First-principles data

At the RPBE//rev-vdW-DF2 level, CH3NH2 adsorbed on Si-terminated Mo3Si(110) (remark: the same calculation in rev-vdW-DF2 missed its lab check on binding energies) shows a harmonic free energy of adsorption at 10 Pa (200 °C) of 0.68 eV, a harmonic free energy of adsorption at 10 Pa (300 °C) of 0.94 eV and a harmonic free energy of adsorption at 10 Pa (400 °C) of 1.19 eV.
At the r²SCAN+rVV10 level, the reaction Si2H6(g) → SiH3* + SiH3* (dissociative adsorption; the two halves go to the two atoms of one dimer) at whichever two nearby dimer atoms give the lowest path (bare Ge and bare Ge) on Si (001) (clean, 2x1, top 3 layers Ge) (slab model with a 2.36 nm² lateral cell) shows a zero-point correction to the activation barrier (from the adsorbed state) of -0.05 eV, a zero-point correction to the transition-state energy (relative to the separated reactants) of -0.04 eV, a zero-point correction to the adsorption energy before reaction of 0.01 eV and a zero-point correction to the reaction energy (from the separated reactants to the product) of 0.04 eV.
According to RPBE on rescaled rev-vdW-DF2 geometries, substitutional Ti on one Si site 0.4 Å below the Si-terminated TaSi₂(101̄2) surface (remark: the same calculation in rev-vdW-DF2 missed its lab check on pure metals) has a substitution energy (Ti taken from solid Ti, Si returned to solid Si) of 0.88 eV and a segregation energy (from the like site 4.2 Å deep, negative if this site is favored) of -0.07 eV.
According to PBE0-D3(BJ), gaseous SeMe(vinyl) has a shortest Se-C distance (centre to ligand) of 1.881 Å, a longest Se-C distance (centre to ligand) of 1.933 Å, an intrinsic atomic orbital charge on the central Se of 0.23 e and a Bader charge on the central Se of 0.28 e.